First-principles data

compound & symmetry & system & theory & remark & k$_L$ (T = 200 K) [W/mK] & k$_L$ (T = 400 K) [W/mK] & k$_L$ (T = 600 K) [W/mK] \\
\hline
indium gallium zinc oxide & R3m & Al$_{Ga}$ center, ordered structure, neutral defects, concentration 1 × 10²⁰ cm⁻³, directionally averaged & r2SCAN + T-matrix and Boltzmann transport & this method missed its lab check; the real, disordered material conducts heat much less well & 41.6 & 16.8 & 10.6 \\
cubic diamond (carbon) & - & Ti$_{i}$ center, neutral charge state, defect density 1×10²⁰ cm⁻³ & HSE06 (partly with r2SCAN force constants) + T-matrix and Boltzmann transport & the same calculation in r2SCAN missed its lab check; from a small supercell, whose images affect the defect strongly & 1080 & 420 & 343 \\
MgO & Fm-3m & Ti on Mg's site, charge +2, no free-carrier scattering, 1e20 defects/cm³ & r2SCAN + T-matrix and Boltzmann transport & this method missed its lab check on dopants that give free carriers; the defect's scattering is probably a little low & 68.4 & 33.3 & 21.7 \\
zincblende aluminum phosphide & F$\bar{4}$3m & H$_{P}$ center, zero net charge, vacancy-interstitial-type complex with hydrogen off-center, concentration 1x10^20 cm^-3 & PBEsol (partly with r2SCAN force constants) + T-matrix and Boltzmann transport & the same calculation in r2SCAN missed its lab check & 43.1 & 25.5 & 18.7 \\
3C-silicon carbide & - & Te$_{C}$ center, q = +1, 1 unpaired spin, defect density 1e20 cm⁻³, without phonon-carrier scattering & HSE06 (partly with r2SCAN force constants) + T-matrix and Boltzmann transport & the same calculation in r2SCAN missed its lab check on dopants that give free carriers; the defect's scattering is probably a little low; leaves out scattering by the defect's spin or reorientation; may not be converged in the phonon mesh & 227 & 152 & 115 \\
wurtzite gallium nitride & - & F$_{i}$ center, -1 charge state, 1 × 10²⁰ defects per cm³, excluding scattering by free carriers, isotropic average & r2SCAN + T-matrix and Boltzmann transport & this method missed its lab check on dopants that give free carriers; the defect's scattering is probably a little low & 249 & 123 & 83.3 \\
c-indium oxide & - & Ge$_{In}$ center, In position of site symmetry S$_6$, defect charge +1, defect density 1E20/cm³, electron-phonon scattering not included & r2SCAN + T-matrix and Boltzmann transport & this method missed its lab check on dopants that give free carriers; the defect's scattering is probably a little low & 21.5 & 9.33 & 6.21 \\
corundum-type gallium oxide & - & P$_{Ga}$ center, charge state 0, defect concentration 1×10²⁰ cm⁻³, orientational average & r2SCAN + T-matrix and Boltzmann transport & this method missed its lab check & 22.5 & 10.6 & 7.09 \\
cubic gallium arsenide & - & Li$_{Ga}$ center, 1E20 defects/cc, defect charge -2, free-carrier scattering off & PBEsol (partly with r2SCAN force constants) + T-matrix and Boltzmann transport & the same calculation in r2SCAN missed its lab check on dopants that give free carriers; the defect's scattering is probably a little low; the change in the bonds probably reaches beyond the atoms calculated; from a small supercell, whose images affect the defect strongly & 27.0 & 15.6 & 11.0 \\
β-silicon nitride & P6$_3$/m & Mn$_{Si}$ center, charge state -2, 5 unpaired electrons, free-carrier scattering neglected, defect concentration 1 × 10²⁰ cm⁻³, directionally averaged & HSE06 (partly with r2SCAN force constants) + T-matrix and Boltzmann transport & the same calculation in r2SCAN missed its lab check on dopants that give free carriers; the defect's scattering is probably a little low; leaves out scattering by the defect's spin or reorientation; may not be converged in the phonon mesh; this method makes the pure crystal's conductivity far too high & 105 & 59.0 & 43.3 \\
aluminum antimonide & F$\bar{4}$3m & Mg$_{Al}$ center, 1E20 defects/cc, defect charge -1, free-carrier scattering off & r2SCAN + T-matrix and Boltzmann transport & this method missed its lab check on dopants that give free carriers; the defect's scattering is probably a little low & 49.7 & 27.6 & 18.7 \\
α-alumina & - & K$_{Al}$ center, charge state -2, off-center K, free-carrier scattering neglected, defect concentration 1×10²⁰ cm⁻³, directionally averaged & r2SCAN + T-matrix and Boltzmann transport & this method missed its lab check on dopants that give free carriers; the defect's scattering is probably a little low & 49.2 & 21.8 & 14.9 \\